Calculated properties

Task: estimate the rev-vdW-DF2 result for SiHBr3 adsorbed on Si-terminated tetragonal MoSi2(112) (remark: this method missed its lab check).
Answer: E_ads (negative if bound) -0.51 eV and formation energy relative to HBr(g), SiH4(g) and H2(g) -2.80 eV

Q: What does r2SCAN+rVV10//rev-vdW-DF2 give for SiF2 adsorbed on Si-terminated CoSi2(111) (remark: the same calculation in rev-vdW-DF2 missed its lab check)?
A: The E_ads (negative if bound) is -2.57 eV and the formation energy relative to HF(g), SiH4(g) and H2(g) is -3.43 eV.

Q: What does HSE06-D3//r2SCAN+rVV10 give for O3 adsorbed on bare anatase TiO2(101) (coverage 0.86 per nm², intact)?
A: The adsorption energy E_ads (negative = exothermic) is -0.43 eV.

Q: What does vdW-DF2 give for NO on NH-covered TiN(111) (θ = 1 ML NH, next-layer N sites) (coverage 1.08 per nm², intact) (remark: not checked against measurements; an idealized termination; a bond of the surface opens)?
A: The adsorption energy E_ads (negative = exothermic) is -0.81 eV.

Task: estimate the ωB97M-V//r2SCAN+rVV10 result for 1,2,4-triazole adsorbed on Si(100)-(2×1), with one Cl on each dimer atom (coverage 0.85 per nm², intact) (remark: not checked against measurements).
Answer: adsorption energy E_ads (negative = exothermic) -0.29 eV

Q: What does rev-vdW-DF2 give for atomic Cl adsorbed on Mo(110) precovered with 10.7 O per nm² (1.12 nm² cell) (remark: this method missed its lab check on clean surfaces; the layer has a lower arrangement that the search missed)?
A: The E_ads (negative if bound) is -4.00 eV and the change in adsorption energy relative to the clean surface (positive = weaker binding) is 0.42 eV.

Task: estimate the rev-vdW-DF2//r2SCAN+rVV10 result for Cl2 adsorbed on fluorinated monoclinic HfO2(001), with 7.6 bridging F per nm² (coverage 0.95 per nm², intact) (remark: not checked against measurements; one of several forms of this termination; the surface is metastable, as it has a lower form).
Answer: adsorption energy E_ads (negative = exothermic) -0.53 eV

Q: What does CCSD(T)-corrected RPA+rSE//r2SCAN+rVV10 give for NH3/α-cristobalite SiO2(101) with 4.9 Si–H nm⁻² (coverage 0.61 per nm², intact) (remark: not checked against measurements)?
A: The adsorption energy E_ads (negative = exothermic) is -0.20 eV.

Task: estimate the r2SCAN+rVV10//rev-vdW-DF2 result for NH3 adsorbed on Ir(111) with an O precoverage of 7.8 nm⁻² (1.03 nm² cell) (remark: the same calculation in rev-vdW-DF2 missed its lab check on clean surfaces).
Answer: E_ads (negative if bound) -1.42 eV and change in adsorption energy relative to the clean surface (positive = weaker binding) 0.06 eV

Task: estimate the optB88-vdW//rev-vdW-DF2 result for CH3 adsorbed on Al/Rh-terminated RhAl(110) precovered with 7.9 CH3 per nm² (1.01 nm² cell) (remark: the same calculation in rev-vdW-DF2 missed its lab check on clean surfaces).
Answer: E_ads (negative if bound) -0.81 eV and change in adsorption energy relative to the clean surface (positive = weaker binding) 1.02 eV

Q: What does RPBE-D3//r2SCAN+rVV10 give for C2H6 on H-terminated Si0.5Ge0.5(100)-(2×1), with one H per dimer atom (coverage 0.82 per nm², intact) (remark: not checked against measurements; one random arrangement of the alloy)?
A: The adsorption energy E_ads (negative = exothermic) is -0.20 eV.

Q: What does rev-vdW-DF2 give for Ru(10-15) with adsorbed CH3CH(CH3)CH3 (remark: this method missed its lab check)?
A: The E_ads (negative if bound) is -0.74 eV and the formation energy relative to CH4(g) and H2(g) is 1.16 eV.

Task: estimate the r2SCAN+rVV10//rev-vdW-DF2 result for Al(CH3)ClI adsorbed on Al-terminated θ-CuAl2(001) (remark: the same calculation in rev-vdW-DF2 missed its lab check).
Answer: E_ads (negative if bound) -1.80 eV and formation energy referenced to solid Al and gas-phase CH4, HCl, HI and H2 -3.23 eV

Task: estimate the RPA@PBEsol//r2SCAN+rVV10 result for SiCl4 adsorbed on amorphous Al2O3 with 7.2 F per nm² (coverage 0.90 per nm², intact) (remark: not checked against measurements; one small patch, and a learned potential made the glass; the surface is metastable, as it has a lower form).
Answer: adsorption energy E_ads (negative = exothermic) -0.41 eV

Task: estimate the r2SCAN+rVV10 result for Hf(OMe)4 adsorbed on bare Co(0001) (coverage 0.68 per nm², intact) (remark: this method missed its lab check; counts from the monomer, though the vapour can be largely dimers).
Answer: adsorption energy E_ads (negative = exothermic) -2.13 eV

Task: estimate the rev-vdW-DF2//r2SCAN+rVV10 result for Ru(acac)3 adsorbed on β-Si3N4(0001) with 6.0 NH2 and 6.0 NH per nm² (coverage 0.67 per nm², intact) (remark: not checked against measurements).
Answer: adsorption energy E_ads (negative = exothermic) -0.86 eV